Within r2SCAN meta-GGA, HfZrBi [I4/mmm, #139] is found to have a formation energy from the elements of -0.2 eV per atom.
Within DFT (PBEsol), Pt2CdCu [P4/mmm, #123] is found to have a formation energy from the elements of -0.2 eV per atom.
MgPb2SnSe3S [Pm, #6] was studied in r2SCAN meta-GGA, where its formation energy from the elements equals -0.8 eV per atom.
Within r2SCAN+SOC, La2PdCuAl4 [Amm2] is found to have a formation energy from the elements of -0.6 eV per atom.
Y2ZrRh3 [P-3m1, #164] was studied in r2SCAN+SOC, where its formation energy from the elements equals -0.9 eV per atom.
Within DFT (PBEsol), Ca2Pd3Cu [R-3m, #166] is found to have a formation energy from the elements of -0.6 eV per atom.
K2HgSe2 [I4/mmm, #139] was studied in SOGGA11 (remark: doubtful: it includes the strain energy of another functional's geometry), where its formation energy from the elements equals -0.7 eV per atom.
Within SOGGA, KAlSeTe [I2_12_12_1, #24] (remark: doubtful: it includes the strain energy of another functional's geometry) is found to have a formation energy from the elements of -0.8 eV per atom.
Within DFT (PBEsol), Ca3SeC3 [Cmmm, #65] is found to have a formation energy from the elements of -0.6 eV per atom.
Within HSE06 hybrid DFT, HfTa2Mo [P4/mmm, #123] (remark: doubtful: it includes the strain energy of another functional's geometry) is found to have a formation energy from the elements of 0.0 eV per atom.
Within HSE06 hybrid DFT, LaYCu4 [F-43m, #216] (remark: doubtful: it includes the strain energy of another functional's geometry) is found to have a formation energy from the elements of 0.0 eV per atom.
Hf2N [R-3m, #166] was studied in r2SCAN+SOC, where its formation energy from the elements equals -1.3 eV per atom.
Within r2SCAN meta-GGA, Mg2BeTe3 [Cc, #9] is found to have a formation energy from the elements of -0.8 eV per atom.
Within HSE06 hybrid DFT, Zn4Cu [I4/mmm, #139] is found to have a formation energy from the elements of 0.0 eV per atom.
Within r2SCAN meta-GGA, Ge6S2Te3Se [Cm, #8] (remark: doubtful: it relaxed to a cell whose proportions differ from the given one's by over 8%) is found to have a formation energy from the elements of -0.1 eV per atom.
KCdI2Br [P4/mmm] was studied in vdW-DF-cx, where its formation energy from the elements equals -1.2 eV per atom.
Nb2WSi6 [C222] was studied in PET-OMat-S (machine-learned potential), where its formation energy from the elements equals -0.5 eV per atom.
Hf2Ag [I4/mmm, #139] was studied in HSE06 hybrid DFT, where its formation energy from the elements equals -0.1 eV per atom.
NbC [P-6m2, #187] was studied in PET-OMat-S (machine-learned potential), where its formation energy from the elements equals -0.1 eV per atom. Experiment gives NbC (cubic, Fm-3m) a formation enthalpy of -33.6 kcal/mol, or -0.729 eV/atom.
Co8Al3C [P422, #89] was studied in PET-OMat-S (machine-learned potential), where its formation energy from the elements equals 0.1 eV per atom.
Within r2SCAN+rVV10, Cd2In3AlO8 [R-3m, #166] is found to have a formation energy from the elements of -2.0 eV per atom.
Within r2SCAN+D3(BJ), CuAlO2 [Pna2_1, #33] (remark: doubtful: it includes the strain energy of another functional's geometry) is found to have a formation energy from the elements of -2.1 eV per atom.
BaIr2BAs [I4mm, #107] was studied in DFT (PBEsol), where its formation energy from the elements equals -0.6 eV per atom.
MgPb5ZnTe7 [R3m, #160] was studied in PBEsol+D3 (remark: doubtful: it includes the strain energy of another functional's geometry), where its formation energy from the elements equals -0.2 eV per atom.